Relaxed structures from a DFT study of an N vacancy near the interface of SiO2 on the polar faces of GaN

They can include metastable forms and reference structures, such as a clean host or a free molecule. Learned potentials proposed many of the starting structures, and made any amorphous part.

A periodic cell (Ga79H6N74O73Si33, charge +2, net moment 1 μB), relaxed in r2SCAN:
265
Lattice="11.4786 0 0 -0.4415 11.4701 0 0.483 -0.349 25.1699" pbc="T T T"
N 2.278 8.861 0.43
N 8.412 7.221 0.492
O 5.412 8.072 0.63
N 4.541 11.08 0.588
N 9.354 4.192 0.667
N 6.238 4.872 0.704
N 3.21 5.765 0.666
N 0.095 6.49 0.665
N 1.839 0.473 0.809
N 10.273 1.189 0.846
N 7.163 1.908 0.847
N 0.978 3.479 0.798
N 10.668 9.568 0.786
N 7.679 10.355 0.8
N 4.083 2.731 0.923
Ga 10.253 7.738 1.249
Ga 3.642 0.914 1.345
Ga 11.096 4.75 1.338
Ga 7.999 5.426 1.274
Ga 1.84 7.066 1.26
Ga 3.943 9.398 1.284
Ga 0.973 10.111 1.313
Ga 6.727 0.115 1.387
Ga 8.947 2.436 1.408
Ga 2.721 3.998 1.4
Ga 4.95 6.065 1.399
Ga 7.297 8.575 1.378
Ga 0.515 1.718 1.471
Ga 5.857 3.167 1.504
Ga 9.426 10.906 1.466
N 8.032 5.499 3.237
N 1.869 7.049 3.223
N 10.221 7.779 3.218
N 4.065 9.309 3.205
N 6.717 0.12 3.318
N 3.648 0.891 3.3
N 2.741 3.986 3.325
N 11.12 4.729 3.285
N 4.964 6.263 3.282
N 7.16 8.538 3.269
N 0.99 10.075 3.257
N 0.549 1.684 3.382
N 8.92 2.438 3.35
N 5.84 3.194 3.405
N 9.383 10.848 3.379
Ga 3.176 5.771 3.949
Ga 0.089 6.521 3.905
Ga 8.491 7.252 3.949
Ga 5.388 8.047 3.936
Ga 2.301 8.814 3.939
Ga 10.708 9.548 3.945
Ga 1.874 0.385 3.963
Ga 10.258 1.175 4.016
Ga 7.166 1.908 4.005
Ga 4.054 2.687 3.994
Ga 0.971 3.478 3.983
Ga 9.355 4.236 3.955
Ga 6.3 4.99 3.987
Ga 7.611 10.332 3.984
Ga 4.513 11.093 3.969
N 1.869 0.383 5.901
N 10.261 1.164 5.948
N 7.149 1.915 5.926
N 4.052 2.694 5.929
N 0.975 3.464 5.904
N 9.348 4.244 5.893
N 6.28 5.003 5.913
N 3.207 5.764 5.876
N 0.103 6.523 5.859
N 8.482 7.277 5.888
N 5.401 8.049 5.879
N 2.325 8.83 5.878
N 10.722 9.559 5.882
N 7.609 10.325 5.915
N 4.519 11.09 5.908
Ga 8.916 2.452 6.54
Ga 11.125 4.73 6.532
Ga 1.883 7.038 6.509
Ga 10.25 7.794 6.542
Ga 6.73 0.132 6.578
Ga 3.624 0.895 6.562
Ga 0.57 1.676 6.568
Ga 5.832 3.214 6.561
Ga 2.725 3.993 6.559
Ga 8.033 5.506 6.597
Ga 4.96 6.27 6.581
Ga 7.166 8.547 6.578
Ga 4.086 9.312 6.58
Ga 0.989 10.084 6.581
Ga 9.393 10.822 6.553
N 1.912 7.045 8.424
N 6.743 0.137 8.52
N 3.624 0.9 8.501
N 0.588 1.667 8.512
N 8.901 2.452 8.457
N 5.824 3.226 8.495
N 2.699 4.008 8.489
N 11.122 4.713 8.464
N 8.014 5.507 8.546
N 4.97 6.272 8.53
N 10.245 7.798 8.482
N 7.177 8.555 8.527
N 4.108 9.315 8.537
N 0.997 10.091 8.545
N 9.416 10.809 8.488
Ga 10.25 1.173 9.022
Ga 0.141 6.519 9.003
Ga 7.145 1.948 9.14
Ga 4.031 2.726 9.074
Ga 9.355 4.219 9.136
Ga 4.525 11.13 9.14
Ga 1.888 0.397 9.24
Ga 0.956 3.457 9.196
Ga 6.247 4.981 9.247
Ga 3.195 5.77 9.186
Ga 8.494 7.282 9.204
Ga 5.441 8.028 9.216
Ga 2.316 8.794 9.152
Ga 10.73 9.541 9.219
Ga 7.656 10.34 9.174
N 10.216 1.185 10.891
N 0.212 6.523 10.861
N 3.973 2.76 10.953
N 7.11 1.958 11.081
N 9.341 4.209 11.068
N 3.212 5.765 11.104
N 2.359 8.801 11.094
N 7.726 10.368 11.112
N 4.521 11.152 11.117
N 0.884 3.43 11.209
N 6.204 4.955 11.248
N 8.495 7.271 11.17
N 5.471 8.055 11.225
N 1.915 0.409 11.282
N 10.778 9.488 11.252
Ga 4.112 9.341 11.503
Ga 11.092 4.846 11.609
Ga 6.789 0.162 11.708
Ga 0.415 1.571 11.723
Ga 8.908 2.419 11.671
Ga 5.705 3.121 11.741
Ga 10.336 7.593 11.68
Ga 9.524 10.911 11.685
Ga 3.734 1.051 11.755
Ga 2.702 3.999 11.803
Ga 8.003 5.453 11.778
Ga 1.878 7 11.793
Ga 7.261 8.619 11.892
Ga 1.084 10.039 11.932
Ga 4.904 6.267 11.96
O 10.615 6.062 13.047
O 10.976 0.354 13.179
O 4.873 2.061 13.219
H 2.715 3.931 13.326
H 1.661 6.941 13.3
O 6.659 -0.152 13.449
O 8.939 2 13.432
O 8.17 5.333 13.568
O 7.422 8.946 13.679
O 1.477 9.797 13.676
O 4.827 6.38 13.78
Si 9.598 5.595 14.245
Si 9.836 0.947 14.256
Si 7.097 10.366 14.402
O 8.528 11.124 14.738
Si 4.967 2.446 14.827
O 6.069 3.658 14.875
O 10.14 4.256 14.94
O 3.195 8.101 14.874
Si 2.413 9.514 14.945
O 3.572 10.664 14.955
Si 3.956 6.693 15.107
O 2.837 5.513 15.307
O 9.645 6.838 15.283
O 3.527 2.941 15.371
O 10.592 1.698 15.469
O 0.991 3.528 15.659
O 6.135 10.255 15.716
O 5.451 1.217 15.75
Si 10.906 3.229 15.921
Si 2.495 4.06 15.929
Si 4.769 11.094 15.967
O 7.393 5.863 16.052
Si 6.788 4.336 16.165
O 1.589 9.569 16.327
Si 8.547 6.965 16.449
O 4.81 6.816 16.524
O 7.914 3.315 16.705
O 8.227 8.547 16.67
O 10.557 9.871 16.893
O 5.633 4.47 17.305
O 10.369 3.391 17.461
O 2.577 4.19 17.519
Si 0.554 9.598 17.536
Si 9.069 9.662 17.505
O 4.273 10.797 17.483
O 8.165 10.993 17.692
Si 5.291 5.97 17.843
O 9.143 6.505 17.886
Si 8.842 3.236 18.038
O 0.605 8.188 18.361
O 0.968 10.793 18.575
O 6.619 6.46 18.695
O 8.606 1.853 18.825
Si 2.771 4.91 18.927
O 4.079 5.873 18.908
Si 4.925 -0.173 18.999
Si 8.053 0.351 18.984
O 9.412 9.214 19.04
O 8.375 4.387 19.095
Si 8.15 5.992 19.061
O 6.461 0.289 19.153
O 4.012 1.146 19.263
O 1.5 5.834 19.323
Si 1.035 7.339 19.669
O 2.975 3.677 19.938
O 4.099 10.05 20.012
Si 1.245 -0.117 20.088
Si 3.147 2.113 20.238
O 1.657 1.439 20.265
O 8.204 11.14 20.347
O 2.287 8.09 20.386
Si 9.46 10.135 20.377
O 8.608 6.63 20.481
O 10.766 11.069 20.559
O 11.245 7.204 20.703
Si 2.945 9.442 20.974
O 1.789 10.56 21.11
Si 9.764 7.413 21.292
O 9.418 8.984 21.512
O 3.974 2.18 21.634
O 5.291 -0.027 22.34
O 3.385 9.036 22.549
Si 4.8 1.452 22.772
O 9.662 6.837 22.856
O 4.94 4.535 23.45
O 1.177 7.652 23.449
O 6.013 2.221 23.546
O 11.056 4.591 23.506
O 2.349 5.111 23.499
O 9.715 2.232 23.595
O 8.358 4.477 23.615
O 1.055 1.164 23.677
O 6.909 6.512 23.653
O 7.165 11.057 23.71
O 4.32 7.005 23.805
O 7.993 8.579 23.806
Si 2.3 8.728 23.768
O 9.781 10.624 23.77
Ga 5.421 10.658 23.827
O 3.659 1.019 23.919
Ga 6.597 3.988 23.909
Ga 0.754 5.912 23.868
Si 8.484 7.001 23.927
O 1.59 10.19 23.855
Ga 10.788 0.869 24.044
Si 9.78 3.777 24.013
Si 3.792 5.431 24.038
Si 5.782 7.611 24.071
Si 2.257 0.277 24.215
Si 8.34 10.116 24.199
H 1.461 3.073 24.945
H 11.117 9.327 24.938
H 7.605 1.547 24.992
H 4.649 2.398 25.078

A periodic cell (Ga79H6N74O73Si33, charge +1), relaxed in r2SCAN:
265
Lattice="11.4786 0 0 -0.4415 11.4701 0 0.483 -0.349 25.1699" pbc="T T T"
N 2.308 8.855 0.387
N 8.464 7.255 0.505
N 4.594 11.147 0.621
N 9.406 4.227 0.685
N 6.276 4.913 0.724
N 3.258 5.805 0.717
N 0.135 6.522 0.714
O 5.425 7.991 0.741
N 1.904 0.507 0.828
N 1.028 3.51 0.822
N 10.718 9.612 0.811
N 7.721 10.388 0.819
N 10.324 1.227 0.878
N 7.216 1.951 0.868
N 4.139 2.767 0.96
Ga 4.013 9.424 1.217
Ga 8.041 5.465 1.266
Ga 1.882 7.093 1.278
Ga 10.284 7.779 1.263
Ga 1.033 10.136 1.307
Ga 6.767 0.151 1.389
Ga 3.721 0.937 1.37
Ga 8.993 2.472 1.421
Ga 2.778 4.034 1.408
Ga 11.142 4.779 1.354
Ga 5.006 6.122 1.448
Ga 7.302 8.598 1.358
Ga 0.57 1.743 1.491
Ga 5.911 3.21 1.514
Ga 9.464 10.937 1.478
N 8.072 5.522 3.248
N 1.907 7.073 3.249
N 10.258 7.806 3.239
N 4.099 9.332 3.188
N 6.761 0.146 3.336
N 3.687 0.919 3.33
N 2.778 4.009 3.344
N 11.16 4.752 3.307
N 5.003 6.276 3.336
N 7.196 8.562 3.272
N 1.035 10.098 3.261
N 0.591 1.706 3.405
N 8.961 2.465 3.369
N 5.884 3.218 3.424
N 9.425 10.874 3.398
Ga 0.126 6.547 3.912
Ga 8.521 7.28 3.948
Ga 5.421 8.077 3.932
Ga 2.351 8.84 3.935
Ga 10.751 9.572 3.946
Ga 1.917 0.406 3.968
Ga 10.297 1.199 4.022
Ga 7.204 1.927 4.011
Ga 4.095 2.712 4.002
Ga 1.012 3.501 3.993
Ga 9.391 4.263 3.962
Ga 6.343 5.01 4.003
Ga 3.214 5.792 3.963
Ga 7.648 10.35 3.98
Ga 4.553 11.106 3.959
N 1.902 0.397 5.912
N 7.183 1.93 5.94
N 4.087 2.712 5.944
N 1.008 3.479 5.919
N 9.381 4.26 5.907
N 6.316 5.017 5.934
N 3.237 5.779 5.896
N 0.134 6.539 5.874
N 8.513 7.293 5.898
N 5.434 8.068 5.888
N 2.359 8.846 5.885
N 10.757 9.575 5.892
N 7.645 10.338 5.922
N 4.553 11.103 5.912
N 10.295 1.18 5.961
Ga 8.949 2.467 6.543
Ga 11.158 4.746 6.536
Ga 1.913 7.055 6.512
Ga 10.28 7.809 6.542
Ga 6.763 0.143 6.573
Ga 3.659 0.909 6.557
Ga 0.603 1.689 6.57
Ga 5.867 3.228 6.566
Ga 2.758 4.008 6.565
Ga 8.067 5.522 6.603
Ga 4.993 6.287 6.58
Ga 7.197 8.562 6.578
Ga 4.119 9.327 6.579
Ga 1.024 10.098 6.581
Ga 9.425 10.836 6.551
N 1.936 7.053 8.433
N 6.771 0.143 8.522
N 3.651 0.907 8.503
N 0.615 1.675 8.521
N 8.929 2.459 8.465
N 5.852 3.233 8.505
N 2.726 4.016 8.498
N 11.149 4.721 8.474
N 4.997 6.28 8.535
N 10.271 7.805 8.489
N 7.204 8.562 8.535
N 4.135 9.321 8.543
N 9.442 10.817 8.494
N 8.042 5.514 8.558
N 1.024 10.098 8.552
Ga 10.277 1.179 9.024
Ga 0.166 6.527 9.009
Ga 7.172 1.952 9.139
Ga 4.057 2.733 9.071
Ga 9.382 4.224 9.139
Ga 4.552 11.137 9.133
Ga 1.916 0.403 9.237
Ga 0.983 3.465 9.196
Ga 6.271 4.989 9.247
Ga 3.222 5.779 9.184
Ga 8.521 7.289 9.206
Ga 5.466 8.033 9.216
Ga 2.343 8.801 9.151
Ga 10.755 9.548 9.215
Ga 7.682 10.347 9.174
N 10.24 1.185 10.898
N 0.229 6.523 10.872
N 3.993 2.76 10.951
N 7.131 1.955 11.084
N 9.363 4.205 11.074
N 3.232 5.768 11.103
N 2.382 8.8 11.096
N 7.747 10.367 11.118
N 4.541 11.152 11.107
N 0.906 3.432 11.214
N 8.516 7.268 11.177
N 5.489 8.051 11.232
N 10.796 9.486 11.247
N 1.936 0.407 11.29
N 6.22 4.956 11.255
Ga 4.136 9.344 11.496
Ga 11.111 4.844 11.616
Ga 6.805 0.159 11.709
Ga 0.44 1.573 11.715
Ga 8.927 2.415 11.675
Ga 5.725 3.117 11.731
Ga 10.354 7.594 11.682
Ga 9.543 10.907 11.687
Ga 3.757 1.048 11.753
Ga 2.725 4.001 11.797
Ga 8.021 5.449 11.773
Ga 1.9 7 11.793
Ga 7.278 8.615 11.889
Ga 1.099 10.033 11.924
Ga 4.917 6.266 11.971
O 10.628 6.039 13.065
O 10.96 0.319 13.191
O 4.888 2.011 13.2
H 2.747 3.94 13.319
H 1.683 6.922 13.3
O 8.925 1.968 13.432
O 6.195 11.274 13.442
O 8.176 5.297 13.562
O 7.418 8.915 13.682
O 1.459 9.742 13.665
O 4.799 6.361 13.795
Si 9.816 0.911 14.259
Si 9.598 5.566 14.25
Si 7.074 10.331 14.404
O 8.495 11.101 14.749
Si 4.954 2.385 14.809
O 6.047 3.604 14.871
O 3.148 8.046 14.924
Si 2.376 9.467 14.948
O 10.125 4.228 14.963
O 3.542 10.61 14.956
Si 3.923 6.642 15.128
O 3.492 2.865 15.303
O 2.816 5.447 15.316
O 9.615 6.807 15.29
O 10.566 1.659 15.477
O 5.422 1.162 15.748
O 0.965 3.479 15.67
O 6.101 10.205 15.707
Si 10.878 3.186 15.938
Si 2.485 3.979 15.91
O 7.354 5.813 16.035
Si 4.734 11.039 15.975
Si 6.765 4.284 16.163
O 1.518 9.548 16.303
Si 8.5 6.919 16.443
O 4.767 6.747 16.552
O 7.894 3.266 16.701
O 8.163 8.497 16.657
O 10.473 9.859 16.847
O 5.611 4.401 17.302
O 10.337 3.328 17.478
O 2.636 4.037 17.496
Si 0.464 9.556 17.496
Si 8.996 9.629 17.482
O 4.235 10.734 17.486
O 8.078 10.947 17.682
Si 5.244 5.886 17.864
O 9.089 6.45 17.877
Si 8.805 3.174 18.048
O 0.468 8.113 18.263
O 0.891 10.737 18.544
O 6.57 6.386 18.708
O 8.542 1.791 18.828
Si 2.712 4.799 18.896
O 4.03 5.751 18.922
Si 4.856 -0.241 19.014
Si 7.982 0.288 18.994
O 9.359 9.174 19.005
O 8.341 4.332 19.097
O 1.402 5.724 19.142
Si 8.111 5.938 19.066
O 6.392 0.226 19.171
O 3.958 1.094 19.241
Si 0.956 7.229 19.531
O 2.83 3.589 19.944
O 4 9.994 20.023
Si 1.182 -0.219 20.08
O 2.274 7.946 20.135
Si 3.124 2.042 20.265
O 8.127 11.054 20.342
O 1.671 1.298 20.358
Si 9.413 10.084 20.352
O 8.583 6.59 20.466
O 10.674 11.081 20.495
O 11.228 7.099 20.638
Si 2.834 9.254 20.893
O 1.622 10.308 21.053
Si 9.764 7.346 21.278
O 9.467 8.928 21.47
O 4.032 2.184 21.598
O 5.277 0.005 22.401
O 3.166 8.705 22.42
Si 4.855 1.507 22.787
O 9.656 6.769 22.826
O 6.08 2.298 23.509
O 4.938 4.579 23.463
O 2.509 5.686 23.484
O 9.825 2.288 23.586
O 8.415 4.471 23.632
O 11.167 4.633 23.564
O 0.873 7.867 23.597
O 5.456 8.854 23.645
O 1.124 1.232 23.72
O 6.969 6.561 23.707
Si 2.202 8.75 23.735
O 7.722 -0.288 23.764
O 8.235 8.655 23.797
O 1.798 10.31 23.796
Ga 5.548 10.649 23.812
O 9.881 10.685 23.794
Ga 6.633 4.055 23.911
Ga 0.761 6.052 23.912
Si 8.523 7.081 23.931
O 3.699 1.202 23.952
Si 9.852 3.824 24.028
Ga 10.86 0.919 24.073
Si 3.969 5.663 24.104
Si 5.602 7.377 24.126
Si 2.352 0.375 24.243
Si 8.425 10.183 24.209
H 7.657 1.577 25.012
H 1.493 3.081 24.971
H 11.147 9.339 24.96
H 4.685 2.427 25.114

A periodic cell (Ga79H6N74O73Si33, net moment 1 μB), relaxed in r2SCAN:
265
Lattice="11.4786 0 0 -0.4415 11.4701 0 0.483 -0.349 25.1699" pbc="T T T"
N 2.272 8.875 0.43
N 8.415 7.245 0.49
N 4.55 11.084 0.61
N 9.353 4.221 0.667
N 6.236 4.894 0.701
N 3.219 5.78 0.671
N 0.099 6.507 0.681
O 5.398 8.074 0.669
N 1.853 0.491 0.824
N 0.989 3.504 0.813
N 10.677 9.597 0.794
N 7.706 10.392 0.82
N 10.292 1.23 0.869
N 7.168 1.934 0.852
N 4.089 2.744 0.928
Ga 10.249 7.764 1.246
Ga 3.688 0.904 1.332
Ga 11.098 4.768 1.346
Ga 7.992 5.458 1.264
Ga 1.853 7.084 1.263
Ga 3.96 9.42 1.299
Ga 0.987 10.127 1.32
Ga 6.71 0.13 1.361
Ga 8.944 2.462 1.412
Ga 2.741 4.02 1.405
Ga 4.971 6.142 1.371
Ga 7.282 8.604 1.368
Ga 0.54 1.741 1.488
Ga 5.859 3.192 1.503
Ga 9.441 10.938 1.482
N 8.037 5.517 3.238
N 1.874 7.063 3.231
N 10.228 7.798 3.222
N 4.065 9.319 3.233
N 6.726 0.14 3.32
N 3.656 0.908 3.309
N 2.749 4.002 3.334
N 11.124 4.744 3.295
N 4.972 6.28 3.28
N 7.166 8.559 3.272
N 0.998 10.091 3.268
N 0.561 1.702 3.399
N 8.926 2.458 3.358
N 5.847 3.211 3.409
N 9.396 10.871 3.395
Ga 3.191 5.789 3.946
Ga 0.095 6.538 3.905
Ga 8.493 7.274 3.944
Ga 5.395 8.062 3.937
Ga 2.309 8.826 3.946
Ga 10.716 9.563 3.948
Ga 1.89 0.4 3.965
Ga 10.267 1.196 4.02
Ga 7.169 1.919 4.001
Ga 4.062 2.699 3.993
Ga 0.982 3.498 3.988
Ga 9.356 4.255 3.957
Ga 6.301 5.009 3.981
Ga 7.614 10.352 3.978
Ga 4.524 11.107 3.965
N 1.877 0.393 5.909
N 7.157 1.927 5.931
N 4.061 2.704 5.936
N 0.984 3.476 5.914
N 9.355 4.254 5.9
N 6.288 5.013 5.917
N 3.216 5.774 5.882
N 0.11 6.534 5.867
N 8.49 7.288 5.893
N 5.411 8.058 5.889
N 2.331 8.838 5.89
N 10.729 9.569 5.891
N 7.618 10.336 5.92
N 4.528 11.1 5.915
N 10.269 1.177 5.957
Ga 8.922 2.462 6.541
Ga 11.132 4.742 6.533
Ga 1.891 7.046 6.512
Ga 10.256 7.802 6.543
Ga 6.737 0.142 6.575
Ga 3.634 0.904 6.562
Ga 0.578 1.686 6.568
Ga 5.84 3.225 6.56
Ga 2.737 4.004 6.559
Ga 8.039 5.517 6.596
Ga 4.969 6.28 6.582
Ga 7.173 8.558 6.578
Ga 4.096 9.321 6.578
Ga 0.998 10.093 6.582
Ga 9.399 10.833 6.552
N 1.919 7.047 8.434
N 6.751 0.142 8.524
N 3.631 0.904 8.507
N 0.594 1.674 8.519
N 8.909 2.457 8.464
N 5.832 3.232 8.503
N 2.71 4.012 8.495
N 11.13 4.719 8.472
N 4.978 6.277 8.538
N 10.251 7.802 8.491
N 7.185 8.559 8.536
N 4.117 9.317 8.54
N 9.424 10.816 8.495
N 8.022 5.511 8.553
N 1.007 10.093 8.55
Ga 10.258 1.177 9.027
Ga 0.149 6.525 9.008
Ga 7.153 1.95 9.141
Ga 4.039 2.727 9.076
Ga 9.362 4.223 9.136
Ga 4.532 11.128 9.141
Ga 1.894 0.398 9.237
Ga 0.968 3.463 9.192
Ga 6.254 4.988 9.249
Ga 3.205 5.774 9.185
Ga 8.5 7.285 9.206
Ga 5.445 8.034 9.225
Ga 2.33 8.799 9.156
Ga 10.739 9.548 9.215
Ga 7.663 10.344 9.172
N 10.226 1.185 10.903
N 0.216 6.521 10.872
N 3.98 2.756 10.96
N 7.122 1.956 11.089
N 9.35 4.205 11.072
N 3.222 5.763 11.107
N 2.369 8.797 11.1
N 7.733 10.365 11.117
N 4.53 11.149 11.117
N 0.898 3.431 11.211
N 8.506 7.264 11.184
N 5.478 8.049 11.241
N 1.918 0.402 11.291
N 6.211 4.952 11.261
N 10.785 9.488 11.253
Ga 11.102 4.839 11.608
Ga 4.119 9.343 11.568
Ga 6.791 0.156 11.7
Ga 0.429 1.575 11.723
Ga 8.917 2.415 11.678
Ga 5.713 3.116 11.738
Ga 10.345 7.599 11.679
Ga 9.531 10.906 11.687
Ga 3.736 1.04 11.753
Ga 2.712 3.998 11.804
Ga 8.012 5.446 11.778
Ga 1.889 6.998 11.791
Ga 7.266 8.615 11.887
Ga 1.091 10.03 11.926
Ga 4.91 6.266 11.966
O 10.643 6.019 13.07
O 10.961 0.327 13.198
O 4.883 2.049 13.224
H 2.722 3.951 13.331
H 1.683 6.912 13.301
O 8.95 2.004 13.449
O 6.671 -0.143 13.451
O 8.188 5.293 13.571
O 7.428 8.944 13.681
O 1.45 9.748 13.68
O 4.806 6.334 13.801
Si 9.832 0.934 14.264
Si 9.611 5.568 14.251
Si 7.095 10.362 14.399
Si 4.965 2.416 14.826
O 8.513 11.126 14.771
O 6.07 3.624 14.895
O 3.185 8.065 14.902
Si 2.396 9.476 14.938
O 3.555 10.629 14.944
O 10.136 4.252 15.007
Si 3.947 6.657 15.129
O 9.63 6.829 15.274
O 3.521 2.909 15.366
O 2.829 5.482 15.374
O 10.591 1.678 15.486
O 0.988 3.503 15.717
O 6.122 10.227 15.705
O 5.432 1.183 15.756
Si 10.9 3.201 15.959
Si 2.503 4.013 15.967
O 7.383 5.835 16.049
Si 4.752 11.057 15.956
Si 6.79 4.306 16.176
O 1.574 9.534 16.322
Si 8.535 6.94 16.441
O 4.806 6.786 16.545
O 7.915 3.289 16.726
O 8.202 8.517 16.673
O 10.537 9.834 16.868
O 5.638 4.439 17.319
O 10.363 3.337 17.503
Si 0.53 9.557 17.522
Si 9.051 9.64 17.492
O 4.256 10.74 17.467
O 2.63 4.083 17.561
O 8.153 10.975 17.687
Si 5.288 5.935 17.859
O 9.138 6.466 17.87
Si 8.83 3.2 18.067
O 0.572 8.137 18.334
O 0.941 10.764 18.546
O 6.619 6.435 18.697
O 8.567 1.82 18.851
O 4.084 5.819 18.929
Si 4.894 -0.21 18.98
Si 8.027 0.308 18.991
Si 2.789 4.837 18.96
O 9.405 9.194 19.021
O 6.436 0.234 19.14
O 8.373 4.365 19.113
Si 8.153 5.974 19.063
O 4.002 1.13 19.19
O 1.498 5.766 19.281
Si 1.026 7.273 19.632
O 3.005 3.63 20.003
O 4.039 10.039 20.003
Si 1.222 -0.144 20.062
O 1.697 1.389 20.277
Si 3.196 2.051 20.263
O 2.294 8.025 20.303
O 8.165 11.075 20.345
Si 9.459 10.115 20.36
O 8.61 6.64 20.459
O 10.717 11.121 20.485
O 11.251 7.123 20.676
Si 2.891 9.382 20.95
O 1.693 10.455 21.074
Si 9.783 7.378 21.295
O 9.511 8.966 21.485
O 4.085 2.02 21.609
O 5.322 -0.17 22.44
O 3.304 8.964 22.495
Si 4.887 1.328 22.817
O 9.64 6.79 22.831
O 4.946 4.554 23.443
O 6.057 2.209 23.526
O 11.055 4.62 23.508
O 2.36 5.147 23.498
O 1.117 7.684 23.474
O 9.739 2.277 23.582
O 8.337 4.493 23.607
O 1.102 1.209 23.693
O 6.897 6.694 23.651
Ga 5.544 10.249 23.749
O 4.305 7.027 23.816
Si 2.277 8.732 23.773
O 8.239 8.67 23.79
O 1.619 10.22 23.846
O 9.838 10.725 23.767
O 7.183 11.091 23.766
O 3.687 1.036 23.935
Ga 6.587 3.974 23.914
Ga 0.761 5.928 23.893
Si 8.487 7.08 23.922
Si 9.768 3.819 24.015
Si 3.809 5.464 24.044
Si 5.718 7.789 24.041
Ga 10.833 0.949 24.072
Si 2.291 0.3 24.235
Si 8.405 10.201 24.218
H 11.122 9.361 24.947
H 7.592 1.553 24.996
H 1.475 3.089 24.96
H 4.639 2.406 25.082
